DFT results

- trigonal AgGaP2Se6 [P-31c], (0001) in-plane biaxial strain of +1%: r2SCANh computed lowest direct bandgap 1.543 eV [observed: unstrained AgGaP2Se6 (α, orthorhombic, Pbca): band gap = 2.6 eV]
- trigonal BaAg2C2O6 [P-3], lattice parameters set to PbAg2C2O6 values: rev-vdW-DF2 (remark: doubtful) hole eff. mass (directional harmonic avg.) 2.647 m_e
- KGe6 [Cmcm]: r2SCAN DOS near E_F (about ±0.4 eV) 0.292 states/eV per atom
- L21 CeAu2In: PBEsol (remark: doubtful) DOS near E_F (about ±0.2 eV) 1.764 states/eV per atom, Fermi-surface average of v_F 2.051 10⁵ m/s
- triclinic C16H11ClO [P1], +2.25% strain along [010], no Poisson relaxation: r2SCAN+rVV10 (remark: doubtful) conduction-band effective mass 5.91 m_e
- monoclinic C12H12S4 [C2/m], at 4.5 GPa: r2SCAN+D3(BJ) conduction-band effective mass 1.37 m_e
- orthorhombic Zr3NiGe2Si2 [Pmm2]: r2SCAN density 6.442 g/cc, nearest-neighbor distance averaged over all atoms 2.560 angstrom, unit-cell edge length a 3.810 angstrom, unit cell dimension b 7.065 angstrom, unit-cell edge length c 5.111 angstrom, mean distance between the Zr site and its first-shell neighbors 2.975 angstrom
- tetragonal UFe2Si2 [I4/mmm]: PET-OMat-S (machine-learned potential) enthalpy of formation -0.54 eV/atom
- rhombohedral GePTe3 [R-3]: MACE-MPA-0+D3(BJ) (machine-learned potential) enthalpy of formation 0.09 eV/atom
- tetragonal HfTaNb2Ni4Si8 [I4mm], ferromagnetic: HSE06 DOS near E_F (about ±0.4 eV) 0.230 states/eV per atom, spin polarization P close to the Fermi level -17.71 %, maximum atom-resolved spin moment 0.581 μB
- tetragonal BaCuTe2 [P4/nmm], (001) in-plane biaxial strain of -0.5%: r2SCAN unit-cell edge length a 4.885 angstrom, unit-cell edge length c 10.35 angstrom, density 6.136 g/cc, nearest-neighbor distance averaged over all atoms 2.832 angstrom, minimum first-shell coordination distance d_min of Cu 2.549 angstrom, longest Cu bond length in the first coordination shell 2.713 angstrom
- Ca4H6BrCl [C2/m], +1.5% uniaxial strain along [010]: MS0 computed lowest direct bandgap 2.717 eV
- orthorhombic Mo3Pt4Co [Cmm2], lattice parameters set to Mo3Ru4Co values: r2SCAN+rVV10 DOS near E_F (about ±0.2 eV) 0.837 states/eV per atom
- trigonal RuIrCo [P3m1], at 12 GPa: PBEsol unit-cell edge length a 2.636 angstrom, unit-cell edge length c 12.26 angstrom, density 15.86 g/cc, nearest-neighbor distance averaged over all atoms 2.522 angstrom, minimum first-shell coordination distance d_min of Ru 2.488 angstrom, longest Ru bond length in the first coordination shell 2.644 angstrom
- monoclinic Y2Sc2InN5 [C2/m]: SCAN+rVV10 (remark: doubtful) conduction-band effective mass 0.36 m_e
- RbNa2Bi [Fm-3m]: vdW-DF-cx (remark: doubtful: the gap is so narrow that the bands may be crossed or inverted) computed lowest direct bandgap 0.083 eV